Relaxed structures from a DFT study of the reaction Cu(hfac)(cod)* → Cu(CF3C(O)CC(CF3)O)(cod)* + H* on Al-terminated θ-CuAl2(001) precovered with 3.8 CH3 per nm²

They can include metastable forms and reference structures, such as a clean host or a free molecule. Learned potentials proposed many of the starting structures, and made any amorphous part.

A slab (Al80C7Cu30H21), relaxed in rev-vdW-DF2 with the first 60 atoms held:
138
Lattice="13.5152 0 0 0 13.5152 0 0 0 27.5" pbc="T T F"
Al 2.275 0.068 6
Al 5.474 0.428 6
Al 13.447 2.275 6
Al 3.131 2.635 6
Al 7.681 2.771 6
Al 10.88 3.131 6
Al 5.338 4.978 6
Al 8.537 5.338 6
Al 13.087 5.474 6
Al 2.771 5.834 6
Al 10.744 7.681 6
Al 0.428 8.041 6
Al 4.978 8.177 6
Al 8.177 8.537 6
Al 2.635 10.384 6
Al 5.834 10.744 6
Al 10.384 10.88 6
Al 0.068 11.24 6
Al 8.041 13.087 6
Al 11.24 13.447 6
Cu 0 0 7.218
Cu 9.461 1.352 7.218
Cu 5.406 2.703 7.218
Cu 1.352 4.055 7.218
Cu 10.812 5.406 7.218
Cu 6.758 6.758 7.218
Cu 2.703 8.109 7.218
Cu 12.164 9.461 7.218
Cu 8.109 10.812 7.218
Cu 4.055 12.164 7.218
Al 3.987 0.924 8.435
Al 7.186 1.284 8.435
Al 11.736 1.419 8.435
Al 1.419 1.779 8.435
Al 9.393 3.627 8.435
Al 12.591 3.987 8.435
Al 3.627 4.122 8.435
Al 6.826 4.482 8.435
Al 1.284 6.33 8.435
Al 4.482 6.69 8.435
Al 9.033 6.826 8.435
Al 12.232 7.186 8.435
Al 6.69 9.033 8.435
Al 9.889 9.393 8.435
Al 0.924 9.529 8.435
Al 4.122 9.889 8.435
Al 12.096 11.736 8.435
Al 1.779 12.096 8.435
Al 6.33 12.232 8.435
Al 9.529 12.591 8.435
Cu 0 0 9.653
Cu 9.461 1.352 9.653
Cu 5.406 2.703 9.653
Cu 1.352 4.055 9.653
Cu 10.812 5.406 9.653
Cu 6.758 6.758 9.653
Cu 2.703 8.109 9.653
Cu 12.164 9.461 9.653
Cu 8.109 10.812 9.653
Cu 4.055 12.164 9.653
Al 2.272 0.127 10.732
Al 5.464 0.43 10.827
Al 3.121 2.677 10.819
Al 7.682 2.827 10.775
Al 10.921 3.129 10.791
Al 5.261 4.999 10.834
Al 10.768 7.665 10.836
Al 4.959 8.145 10.822
Al 8.195 8.501 10.763
Al 5.803 10.695 10.767
Al 10.384 10.865 10.829
Al 0.112 11.225 10.78
Al 8.005 13.094 10.81
Al 11.231 13.412 10.788
Al 13.495 2.275 10.889
Al 8.541 5.4 10.897
Al 13.102 5.505 10.892
Al 2.769 5.837 10.909
Al 0.428 8.001 10.887
Al 2.679 10.365 10.889
Cu 13.508 0.035 12.109
Cu 9.431 1.328 12.097
Cu 5.333 2.701 12.117
Cu 6.712 6.76 12.127
Cu 12.124 9.419 12.136
Cu 8.091 10.844 12.104
Cu 4.056 12.132 12.112
Cu 1.36 4.029 12.178
Cu 10.778 5.462 12.186
Cu 2.727 8.142 12.167
Al 3.694 0.894 12.953
Al 11.685 1.447 13.045
Al 6.851 4.416 13.012
Al 6.523 9.177 12.973
Al 9.674 9.198 12.959
Al 0.888 9.657 13.047
Al 7.154 1.282 13.082
Al 9.353 3.588 13.062
Al 12.51 3.925 13.059
Al 12.114 11.726 13.09
Al 1.745 12.138 13.053
Al 6.322 12.292 13.086
Al 9.616 12.555 13.065
Al 1.357 6.313 13.18
Al 3.416 3.531 13.505
Al 4.658 7.273 13.487
Al 1.102 1.795 13.564
Al 8.802 6.591 13.55
Al 11.591 7.396 13.552
Al 3.9 10.064 13.557
C 1.198 6.349 15.155
C 0.755 1.764 15.538
C 3.781 3.581 15.468
H 2.168 5.975 15.516
C 8.54 6.317 15.518
C 4.729 6.981 15.452
C 11.758 7.548 15.534
C 3.612 10.342 15.522
H 0.415 5.687 15.551
H 1.057 7.357 15.57
H 4.834 3.835 15.662
H 7.618 5.76 15.742
H 4.741 5.924 15.744
H 3.374 11.395 15.744
H 13.3 1.302 15.781
H 3.616 2.56 15.844
H 5.66 7.441 15.819
H 12.589 8.213 15.81
H 10.829 7.995 15.916
H 2.795 9.72 15.92
H 1.543 1.177 16.039
H 0.766 2.776 15.971
H 3.139 4.256 16.05
H 9.386 5.772 15.966
H 11.903 6.582 16.039
H 8.471 7.298 16.017
H 3.882 7.47 15.953
H 4.533 10.079 16.068
